r2SCAN+rVV10 predicts that the band of the O-H stretch of OH bonded to Ga (one mode per cell) at the reacting site after the step H2O(g) → OH* + H* (at an adatom and the nearest rest atom (bare Ga and bare Ga)) on clean GaN(0001)-2×2 with Ga adatoms (1.0 nm² supercell) (remark: the product may have lower forms) has a harmonic frequency ω of 3762 cm⁻¹, an anharmonic frequency (Morse estimate) of 3570 cm⁻¹ and a harmonic vibrational frequency upon H-to-D isotopic substitution of 2738 cm⁻¹.
r2SCAN-D4//ωB97X-D3(BJ) gives an intermediate of the gas-phase reaction RuCp2 + Si(OH)3(Si(OH)3) → Ru(Si(OH)3)Cp + Si(OH)3(cyclo[CHCHCHCHCH]) (singlet, whose only reacting bonds are the old Ru-C and the new Ru-Si; second reactant: a molecular model of an oxygen vacancy, which is an Si-Si bond; surface modeled: silica) (remark: not checked against measurements) an enthalpy minus the summed enthalpies of the isolated reactants, all at 298 K of -4.5 kJ mol⁻¹.
transition-state theory on optB88-vdW//r2SCAN+rVV10 predicts that the reaction O-H* + HfCl4 → O-HfCl3* + HCl at a full inhibitor layer of (dimethylamino)trimethylsilane (bound by SiMe3(NMe2) + H* → SiC3H9* + C2H7N; 2.7 per nm²), less one molecule per cell, on OH-terminated a-MoO3 (4.1 OH/nm²) as a model for molybdenum native oxide (1.46 nm² supercell, gas pressure 10 Pa) (remark: not checked against measurements; a surface atom is drawn up, over an unknown barrier; an unconfirmed saddle; one patch of a glass that a learned potential made; with estimated vibrations) has an Arrhenius activation energy of the reaction from the adsorbed state at 250 °C of 0.60 eV, a log10(k/s⁻¹) from the adsorbed state at 250 °C of 7.3, a log10 k_r (reverse reaction, k_r in s⁻¹) at 250 °C of 12.3 and a log10 of the reaction probability at 250 °C of 0.0.
RPBE ΔSCF on r2SCAN+rVV10 geometries predicts that a surface Cu atom (bonded to 9 Cu, and to Si of the adsorbate; level with the adsorbate-free surface's top heavy atom; Cu-Cu 2.49 to 2.60 Å, Cu-adsorbate Si 2.27 Å) beside reacted SiH3Cl (split into ClH2Si (on Cu) and H (on Cu)) on clean Cu(111) (1.14 nm⁻² coverage) (remark: its lab check passed, but had no case like this; other products may be lower) has a Cu 2p3/2 core-electron binding energy (CEBE) from E_F on a scale anchored to one measured line of 933.12 eV and a ΔBE(Cu 2p3/2) vs. the substrate peak of 0.31 eV.
RPBE at r2SCAN's lattice gives the N(O)-Ta(Hf) associate in monoclinic hafnia (charge 0, at a 4-fold site of O, C1 symmetry, atom: the defect's N, with 1 Ta, 3 Hf and 4 O as neighbours) an Einstein wavenumber ν̃_E in the stiffest direction with the remaining atoms held fixed of 713 cm⁻¹.
PBEsol predicts that the band of the bend of NH bonded to Al and N (one mode per cell) at the reacting site after the step N2H4(g) → N2H3* + H* (at two bonded surface atoms (bare Al and bare N)) on clean AlN(10-10) (1.2 nm² supercell) (remark: the product may have lower forms) has a harmonic frequency ω of 1376 cm⁻¹.
LDA gives Pca2₁ Hf0.5Zr0.5O2 with La on 6.25% and Ta on 6.25% of the cation sites ((001)-oriented film at 0% biaxial strain, single Hf14Zr14La2Ta2O64 special quasirandom structure) (remark: not checked against measurements) a lattice parameter a of 5.216 Å, a unit-cell parameter b of 5.035 Å and a c of 5.050 Å.
ωB97M-V//PBE0-D3(BJ) predicts that the gas-phase reaction HfCl2(OH)2 → HfCl2(OH) + OH (remark: not checked against measurements) has a BDE at 298 K of 549.9 kJ mol⁻¹, a reaction Gibbs free energy at 298 K and 1 bar of 507 kJ mol⁻¹, a reaction Gibbs free energy at 500 K and 1 bar of 478 kJ mol⁻¹ and a reaction Gibbs free energy at 700 K and 1 bar of 450 kJ mol⁻¹.
r2SCAN+rVV10 predicts that the band of the rock of CH3 bonded to N (mixed with the bend of OH bonded to Si; umbrella of CH3 bonded to Si; the higher in wavenumber of 2 such; 2 modes per cell) at the reacting site after the step O-H* + SiMe3(NMe2) → O-SiMe2(NMe2)* + CH4 on amorphous SiO2 with 4.1 OH per nm² (1.5 nm² cell) (remark: such values missed their lab check in r2SCAN+rVV10; one small patch, and a learned potential made the glass; noisy force constants; the product may have lower forms) has an intensity-weighted ⟨ν̃_harm⟩ of 1280 cm⁻¹.
r2SCAN-D4/SMD//B3LYP-D4 predicts that the aqueous reaction in which the HO2⁻ anion oxidizes the germanium–silicon bond of the SiGe model cluster Ge(SiH3)(OH)2-SiH3 (explicit solvation by 3 extra waters, 1 molar etchant, oxidation in more than one elementary step) (remark: this method missed its lab check; no saddle was found, so a constrained structure stands in for it) has a Gibbs free energy of the first transition state (Ge-O bond formation) relative to the separated reactants at 25 °C of 20.0 kJ mol⁻¹.
HSE06 on r2SCAN geometries gives a Zn atom (neighbours O at 1.93, 1.97, 2.03 and 2.08 Å; H at 1.72 Å; nearest metal In at 3.02 Å; 1.72 Å from the defect) at interstitial H (charge 0; as H on metal; nearest metals Zn at 1.7 Å, In at 1.9 Å, In at 3.4 Å, In at 3.5 Å and Zn at 3.6 Å) in amorphous indium gallium zinc oxide with an atomic ratio of In:Ga:Zn = 3:1:1 (remark: a learned potential made the glass; the structure isn't a minimum in HSE06; the isotropic part lacks core polarization; this form is never the stable one in HSE06) a ⁶⁷Zn Fermi contact coupling constant of -78.6 MHz, a smallest-magnitude principal value of the ⁶⁷Zn hyperfine tensor of -61.9 MHz, a principal ⁶⁷Zn hyperfine coupling constant of intermediate magnitude of -77.8 MHz and a ⁶⁷Zn hyperfine coupling A_zz (largest-magnitude principal value) of -96.1 MHz.
PBEsol gives Ni at the Mo(110)/TiN(111) coincidence interface with Ti-terminated TiN (solute coverage 1 atom per 0.98 nm², 14:13 coincidence cell, 0.8° rotation, TiN strained 0.2% and -2.7%) (remark: the same calculation in r2SCAN missed its lab check; an idealized interface, with no sites tried inside the TiN) an effect of solute on work of separation, per solute atom, Rice-Wang (positive = cohesion-enhancing, negative = embrittling), Mo-side fracture surface carrying the solute of -0.38 eV.
transition-state theory on r2SCAN+rVV10 predicts that the reaction O-Hf(NMe2)3* + H2O → O-Hf(NMe2)2(OH)* + HNMe2 (co-reactant's ligand exchange; following O-H* + Hf(NMe2)4 → O-Hf(NMe2)3* + HNMe2; the grafted Hf is bonded to two O of the surface) on hydroxylated monoclinic ZrO2(-111), with 4.5 bridging OH per nm² (1.33 nm² cell) (remark: this method missed its lab check on barriers; the barrier may be largely the molecule's release from another site) has a log10 r (r in s⁻¹ per free site), from the gas phase at 1 Torr and 300 °C of 1.6, a log10 r (r in s⁻¹ per free site), from the gas phase at 1 Torr and 400 °C of 1.7, a log10[k(100 °C)/s⁻¹], starting from the adsorbed state of -3.3, a log10[k(200 °C)/s⁻¹], starting from the adsorbed state of 0.1, a log10[k(300 °C)/s⁻¹], starting from the adsorbed state of 2.3 and a log10[k(400 °C)/s⁻¹], starting from the adsorbed state of 3.9.
r2SCAN+rVV10 gives a single Ti adatom at a type-A step edge (square microfacet) of Ru(0001) (remark: the slab's magnetism may be an artefact) a step-foot site energy referenced to the terrace of -1.003 eV.
ωB97M-V without VV10//ωB97X-D3(BJ) gives gaseous Si(NEtMe)(OMe)2 (name: (ethylmethylamido)dimethoxosilicon) (remark: not checked against measurements) an isotropic static electronic polarizability of 16.5 Å³.
LDA gives layered hexagonal (held flat) GaN with La on 8.33% of the cation sites (clamped to the wurtzite phase's (0001) plane at 0% biaxial strain, one quasi-random Ga44La4N48 cell) (remark: not checked against measurements) a lattice parameter a of 3.222 Å and a c of 5.265 Å.
r2SCAN-D4//ωB97X-D3(BJ) predicts that gaseous Pd(allyl)2 (name: bis(allyl)palladium) (remark: not checked against measurements) has a vertical ionization energy of 7.59 eV and an adiabatic ionization potential of 7.24 eV.
r2SCAN+rVV10 gives the etch step (*Ge)2(*GeH)GeH + H2(g) → (*Ge)(*GeH)GeH2 + *GeH (H2 breaking the Ge-Ge back bond) on Ge(100)-(2×1):H with one H per dimer atom (1.28 nm² supercell) (remark: not checked against measurements) an E_ads = E(surface + reactant) − E(surface) − E(reactant) of -0.05 eV and a product energy minus the sum of the isolated reactant energies of 0.77 eV.
rev-vdW-DF2 gives CHCHCHCHCH adsorbed on the Si-terminated NbSi2(10-12) surface a shortest C–Si bond length between adsorbate and surface of 1.86 Å, a shortest C–Nb bond length between adsorbate and surface of 2.38 Å and a largest C-C bond length inside the adsorbate of 1.45 Å.
r2SCAN predicts that germanium diffusing by the vacancy mechanism in ruthenium aluminide (Pm-3m) (substituting for Al, as a complex with a vacant Al site) (remark: not checked against measurements; a structure wasn't relaxed in its final electronic state; an upper bound; activation energies built on it missed their lab check) has an E_m (3D) of 3.35 eV and a highest saddle-point energy for solute jumps, relative to the most stable solute–vacancy pair of 2.86 eV.
PBE0-D3(BJ)/SMD//B3LYP-D4 predicts that Ge–H bond scission by HF2⁻(aq) in the SiGe model cluster Ge(SiH3)F2–H (associative pathway, 3 additional explicit waters, etchant concentration 1 mol/L) (remark: this method missed its lab check; the change with temperature is unreliable; ωB97M-V's barriers for Ge and SiGe are far above those from measured etch rates) has a log10 of the per-bond transition state theory rate in s⁻¹ at 80 °C in 1 M etchant of -3.8.
RPBE on r2SCAN+rVV10 geometries gives single Cs adatom on a free-standing h-BN monolayer containing a single B vacancy (remark: not checked against measurements) a ΔE‡ for passage through the sheet, relative to the landing site of 7.28 eV.
PBE0-D3(BJ) on r2SCAN+rVV10 geometries predicts that the reaction Si-O + H2 → Si-H + H-O of one molecule with one Si-O bond in SiOCN glass (H atomic fraction 11%, model stoichiometry Si40O40N18C10H14) (scission of a representative 1.62 Å bond, with 3 O and 1 N around the attacked silicon and 2 Si subtending 120° at the leaving oxygen) (remark: the same calculation in r2SCAN+rVV10 missed its lab check on reaction energies; the glass is a bond-switching model; the attacked bond doesn't fully break) has an energy change on reaction, starting from the free gas and the gas-free glass (negative when favoured) of 1.49 eV.
r2SCAN+rVV10 predicts that an inhibitor layer of (dimethylamino)trimethylsilane (bound by SiMe3(NMe2) + H* → SiC3H9* + C2H7N) on Si0.5Ge0.5(100)-(2×1), with one H on each dimer atom (1.22 nm² cell, 0.8 molecules per nm²) (remark: this layer may not form) has a slab highest occupied molecular orbital (HOMO) energy, E − E_vac of -4.71 eV and a lowest unoccupied state of the slab, referenced to vacuum of -3.04 eV.